We ran r2SCAN with HSE06 band edges on a C-on-O substitution in κ-Al2O3 (site 4a at 0.02 0.82 0.13) and found that its number of unpaired spins in charge state -2 is 0.00.
We ran r2SCAN with HSE06 band edges on a Cl-on-O substitution in scheelite-type MoCaO4 (remark: further charges may be stable) and found that its number of unpaired spins in charge state +1 is 0.00 and its number of unpaired spins in charge state 0 is 1.